According to r2SCAN+rVV10, orthorhombic RbKHgO (Imm2) has a conduction-band effective mass of 0.95 m_0.
At the r2SCAN+U level, monoclinic Na3MnF7 (Cm) shows a mean atomic volume of 12.9 Å3/atom.